Formula	System	Method	Remark	Result
thermal Ni<sub>2</sub>Si ALD with NiCl<sub>2</sub> as the precursor followed by SiHCl<sub>3</sub> and then H<sub>2</sub> as co-reactants on the Ni-terminated (100) face of δ-Ni<sub>2</sub>Si (b axis shortest, c axis longest)	doses: 10 Pa for 2 s then 100 Pa for 10 s then 100 Pa for 10 s, with 5 s purges	a mean-field microkinetic model on optB88-vdW//rev-vdW-DF2 (worse than guessing on published processes)	this model missed its lab check; growth from the precursor alone may be false; saturation is unsure, as dense layers rebuild the surface; a dose's limit may be the assumed depth at some temperatures	lowest deposition temperature within the ALD window, scanned from 50 to 400 °C 125 °C; ALD window upper limit (scan range 50–400 °C) 400 °C
diamond (carbon)	substitutional F impurity, charge +2, 1 unpaired electron, no free-carrier scattering, 1e20 defects/cm³	PBEsol (partly with r2SCAN force constants) + T-matrix and Boltzmann transport	the same calculation in r2SCAN missed its lab check on dopants that give free carriers; leaves out scattering by the defect's spin or reorientation; from a small supercell, whose images affect the defect strongly; rough, as a distortion around the defect is nearly unstable; rough, as it relaxed to another structure than r2SCAN's; that move may be an artifact of one k-point	mean inverse phonon lifetime at 4 THz from defect-induced force-constant changes alone 1.3 ns⁻¹; mean inverse phonon lifetime at 6 THz from defect-induced force-constant changes alone 230 ns⁻¹; mean inverse phonon lifetime at 8 THz from defect-induced force-constant changes alone 11 ns⁻¹; mean inverse phonon lifetime at 12 THz from defect-induced force-constant changes alone 75 ns⁻¹; mean inverse phonon lifetime at 16 THz from defect-induced force-constant changes alone 170 ns⁻¹; mean inverse phonon lifetime at 24 THz from defect-induced force-constant changes alone 110 ns⁻¹
reaction 1/2 [RhCl3]2(g) + 3/2 HCHO(g) → Rh(s) + 3/2 CO(g) + 3 HCl(g)	-	ωB97M(2) with measured sublimation enthalpies	the same calculation in ωB97M-V missed its lab check	reaction enthalpy at 298 K -2.28 eV
amorphous Al<sub>2</sub>O<sub>3</sub> with 7.2 F/nm²	reaction Al* + 3 F* + 3 Hacac(g) → Al vacancy + Al(acac)3(g) + 3 HF(g) at a top Al atom (originally bonded to 2 O and 2 F), 1.11 nm² cell	RPBE//r2SCAN+rVV10	r2SCAN+rVV10 missed its lab check on which materials etch; one patch of a glass that a learned potential made; the surface is metastable, as it has a lower form	overall reaction energy per atom removed 1.55 eV
cubic diindium trioxide	Tc-on-In substitution, in its lowest form at each charge	DFT (r2SCAN)	the supercell may bias an open shell's anisotropy; not checked against measurements	lowest principal value of the defect elastic dipole, q = +1, Fermi energy at the valence-band maximum (expansion positive) -5.0 eV; middle of the three eigenvalues of the elastic dipole P, charge state q = +1, Fermi level pinned at the VBM, P > 0 for expansion -5.0 eV; maximum eigenvalue of the elastic dipole tensor P<sub>ij</sub> for q = +1 and E<sub>F</sub> = E<sub>VBM</sub> (positive = expansive) -4.1 eV
(111) superlattice composed of the perovskites SrTiO<sub>3</sub> and CaTiO<sub>3</sub>	1 and 1 cation planes in turn, stress-free, space group Pmn21	r2SCAN+rVV10	not checked against measurements	maximum atomic displacement of O relative to its ideal position 0.39 Å
non-crystalline sp² BN	one H2 molecule	r2SCAN on r2SCAN+rVV10 geometries	not checked against measurements; the glass is a bond-switching model; for the intact gas, which may also react with the glass; in some cells the gas reacts beyond the saddle	permeation energy barrier ΔE<sub>perm</sub> (top of the easiest pathway through the glass, with the free gas as zero), median value for 5 cells 1.48 eV; median diffusion barrier over 5 cells (highest point on the lowest-barrier path through the glass, relative to the lowest-energy site) 1.55 eV
Si<sub>2</sub>H<sub>6</sub> surface species on a TaSi<sub>2</sub>(10-12) slab with silicon termination	-	detailed balance with unit sticking on optB88-vdW//rev-vdW-DF2	the same calculation in rev-vdW-DF2 missed its lab check on binding energies; an adsorbate has partly split	log10 of the rate constant for desorption in s⁻¹ at 200 °C 5.5; log10 of the rate constant for desorption in s⁻¹ at 300 °C 7.6; log10 of the rate constant for desorption in s⁻¹ at 400 °C 9.0